Calculated properties

formula  symmetry  case  functional  remark  Q at fixed vacancy concentration [eV]
TaC  Fm-3m  Cd migration by the vacancy mechanism, on C's site, paired with a vacancy of C  PBEsol on r2SCAN geometries  the same calculation in r2SCAN missed its lab check  3.07
Ti2AlC  P63/mmc  Sc migration by the vacancy mechanism, on Al's site, paired with a vacancy of Al  RPBE on r2SCAN geometries  the same calculation in r2SCAN missed its lab check; a structure wasn't relaxed in its final electronic state  0.94
Nb<sub>4</sub>N<sub>3</sub>  I4/mmm, #139  vacancy-mediated migration of La, replacing niobium, with a niobium-site vacancy as its partner  r2SCAN  this method missed its lab check  3.23
TiTaN2  I41/amd  Fe migration by the vacancy mechanism, an ordered alloy, on N's site, paired with a vacancy of N  optB86b-vdW on r2SCAN geometries  the same calculation in r2SCAN missed its lab check  1.85
molybdenum phosphide (MoP)  P-6m2, #187  vacancy-mediated migration of Hf, replacing molybdenum, with a molybdenum-site vacancy as its partner  PBEsol on r2SCAN geometries  the same calculation in r2SCAN missed its lab check; a structure wasn't relaxed in its final electronic state; a saddle isn't fully relaxed  4.12
TiSi  Pnma  Ag migration by the vacancy mechanism, on Ti's site, paired with a vacancy of Ti, axes b < c < a  PBEsol on r2SCAN geometries  the same calculation in r2SCAN missed its lab check  2.89
zirconium disilicide (ZrSi<sub>2</sub>)  Cmcm, #63  vacancy-mediated migration of Sc, Zr-site substitution with a V_Zr partner, c < a < b setting  optB86b-vdW on r2SCAN geometries  the same calculation in r2SCAN missed its lab check  5.14
Ti3SiC2  P63/mmc  Nb migration by the vacancy mechanism, on Si's site, paired with a vacancy of Si  PBEsol on r2SCAN geometries  the same calculation in r2SCAN missed its lab check  1.02
molybdenum monocarbide (MoC)  P-6m2, #187  vacancy-mediated migration of Cd, replacing carbon, with a carbon-site vacancy as its partner  PBEsol on r2SCAN geometries  the same calculation in r2SCAN missed its lab check; an upper bound  1.91
RuTi  Pm-3m, #221  vacancy-mediated migration of Ga, replacing titanium, with a titanium-site vacancy as its partner  optB86b-vdW on r2SCAN geometries  the same calculation in r2SCAN missed its lab check; an upper bound  2.81
palladium silicide (Pd<sub>2</sub>Si)  P-62m, #189  vacancy-mediated migration of Na, replacing palladium, with a palladium-site vacancy as its partner  PBEsol on r2SCAN geometries  the same calculation in r2SCAN missed its lab check  1.25
Ta2N  P-31m  Ge migration by the vacancy mechanism, on Ta's site, paired with a vacancy of Ta  PBEsol on r2SCAN geometries  the same calculation in r2SCAN missed its lab check  2.86
RhAl  Pm-3m  Ti migration by the vacancy mechanism, on Al's site, paired with a vacancy of Al  r2SCAN  this method missed its lab check  2.75
TaSi2  P6222  In migration by the vacancy mechanism, on Si's site, paired with a vacancy of Si  r2SCAN  this method missed its lab check  0.77
titanium disilicide (TiSi<sub>2</sub>)  Fddd, #70  vacancy-mediated migration of K, substituting for Si, as a complex with a vacant Si site, axes ordered a < b < c  r2SCAN  this method missed its lab check  0.22
nickel monoaluminide (NiAl)  Pm-3m, #221  vacancy-mediated migration of Bi, replacing aluminum, with an aluminum-site vacancy as its partner  optB86b-vdW on r2SCAN geometries  the same calculation in r2SCAN missed its lab check; an upper bound  1.34